rock-salt CaTe; r2SCAN meta-GGA; density ρ 4.29 g/cc; ΔE vs. competing phases -1006 meV/atom; E$_{coh}$ 4.10 eV atom⁻¹; vs experimental value: density = 4.33 g/cm³ (B1), cohesive energy = 662 kJ/mol, or 3.43 eV per atom (heats of formation)
antifluorite Rb$_{2}$O [Fm$\bar{3}$m]; r2SCAN meta-GGA; density ρ 4.04 g/cc; ΔE vs. competing phases -129 meV/atom; E$_{coh}$ 2.50 eV atom⁻¹; vs experimental value: density = 4 g/cm³ (cubic, 298 K), cohesive energy = 177.8 kcal/mol (atomization energy per formula unit)
Fe$_{5}$Co$_{3}$ [Im$\bar{3}$m]; DFT (PBEsol); density ρ 8.60 g/cc; ΔE vs. competing phases -1 meV/atom; electronic DOS g(E$_{F}$) 0.41 per eV per atom
Mn(NO$_{3}$)$_{2}$ [Pa$\bar{3}$]; r2SCAN+U; density ρ 2.64 g/cc; ΔE vs. competing phases -4 meV/atom; vs experimental value: Mn(NO3)2 (orthorhombic): density = 2.2 g/cm³ (298 K)
Mg$_{2}$Ta$_{2}$O$_{7}$ [P2$_{1}$/c]; r2SCAN meta-GGA; density ρ 6.97 g/cc; ΔE vs. competing phases 56 meV/atom; E$_{coh}$ 6.63 eV atom⁻¹
MgInCl$_{3}$ [P6$_{3}$/mmc]; r2SCAN+rVV10; density ρ 3.28 g/cc; ΔE vs. competing phases 36 meV/atom; E$_{coh}$ 3.39 eV atom⁻¹
Ni$_{3}$VTe$_{4}$ [P$\bar{4}$3m]; r2SCAN meta-GGA; density ρ 6.57 g/cc; ΔE vs. competing phases 57 meV/atom; E$_{coh}$ 3.72 eV atom⁻¹; electronic DOS g(E$_{F}$) 0.50 per eV per atom
cubic spinel Zn$_{2}$GeO$_{4}$; r2SCAN meta-GGA; density ρ 6.15 g/cc; ΔE vs. competing phases 44 meV/atom; E$_{coh}$ 4.31 eV atom⁻¹; vs experimental value: Zn2GeO4 (R-3): density = 4.823 g/cm³
MnCoGa [I4mm]; r2SCAN meta-GGA; density ρ 7.94 g/cc; ΔE vs. competing phases -6 meV/atom; E$_{coh}$ 3.85 eV atom⁻¹; electronic DOS g(E$_{F}$) 0.17 per eV per atom
Y$_{2}$Ir$_{12}$Si$_{7}$ [P$\bar{3}$]; r2SCAN meta-GGA; density ρ 14.16 g/cc; ΔE vs. competing phases -20 meV/atom; E$_{coh}$ 6.93 eV atom⁻¹; electronic DOS g(E$_{F}$) 0.23 per eV per atom
Mn$_{3}$O$_{4}$ [Pbcm]; r2SCAN meta-GGA; density ρ 5.41 g/cc; ΔE vs. competing phases 46 meV/atom; E$_{coh}$ 5.04 eV atom⁻¹; vs experimental value: Mn3O4 (I41/amd): cohesive energy = 3226.6 kJ/mol (298.15 K, atomisation enthalpy at 298 K); Mn3O4 (hausmannite, I41/amd): density = 4.84 g/cm³ (given as specific gravity)
B2 YRh [Pm$\bar{3}$m]; r2SCAN meta-GGA; density ρ 7.98 g/cc; ΔE vs. competing phases -82 meV/atom; electronic DOS g(E$_{F}$) 0.44 per eV per atom
Cu$_{5}$O$_{2}$(PO$_{4}$)$_{2}$ [P$\bar{1}$]; r2SCAN+U+rVV10; density ρ 4.89 g/cc; ΔE vs. competing phases 13 meV/atom
SrCuP [P6$_{3}$/mmc]; r2SCAN meta-GGA; density ρ 4.88 g/cc; ΔE vs. competing phases -127 meV/atom; E$_{coh}$ 3.99 eV atom⁻¹; electronic DOS g(E$_{F}$) 0.05 per eV per atom
Bi2SeS2 [R-3m]; r2SCAN+rVV10; density ρ 6.86 g/cc; ΔE vs. competing phases 42 meV/atom; E$_{coh}$ 3.20 eV atom⁻¹
Na$_{2}$CuP [Cmcm]; r2SCAN+rVV10; density ρ 3.05 g/cc; ΔE vs. competing phases -39 meV/atom; E$_{coh}$ 2.94 eV atom⁻¹
Zr3Al2N [P4132]; r2SCAN meta-GGA; density ρ 5.64 g/cc; ΔE vs. competing phases 55 meV/atom; E$_{coh}$ 5.81 eV atom⁻¹; electronic DOS g(E$_{F}$) 0.45 per eV per atom
Sc6Au5Cd [Cmmm]; r2SCAN meta-GGA; density ρ 9.59 g/cc; ΔE vs. competing phases 4 meV/atom; E$_{coh}$ 4.30 eV atom⁻¹; electronic DOS g(E$_{F}$) 0.60 per eV per atom
Sc$_{3}$HfN$_{4}$ [Cmmm]; r2SCAN meta-GGA; density ρ 6.73 g/cc; ΔE vs. competing phases -4 meV/atom; E$_{coh}$ 6.88 eV atom⁻¹; electronic DOS g(E$_{F}$) 0.15 per eV per atom
SrMn$_{2}$F$_{6}$ [Pbcn]; r2SCAN+U; density ρ 4.06 g/cc; ΔE vs. competing phases 12 meV/atom
AgAlSnTe$_{4}$ [I$\bar{4}$]; r2SCAN meta-GGA; density ρ 5.34 g/cc; ΔE vs. competing phases -4 meV/atom; E$_{coh}$ 3.02 eV atom⁻¹
Sr$_{2}$MgP$_{2}$ [Cmc2$_{1}$]; r2SCAN+rVV10; density ρ 3.26 g/cc; ΔE vs. competing phases -26 meV/atom; E$_{coh}$ 3.80 eV atom⁻¹
Mg$_{4}$TeSe$_{2}$S [I$\bar{4}$2m]; r2SCAN meta-GGA; density ρ 3.19 g/cc; E$_{coh}$ 3.53 eV atom⁻¹
VCo$_{2}$Ni [R$\bar{3}$m]; r2SCAN meta-GGA; density ρ 8.69 g/cc; ΔE vs. competing phases 14 meV/atom; E$_{coh}$ 4.81 eV atom⁻¹; electronic DOS g(E$_{F}$) 0.61 per eV per atom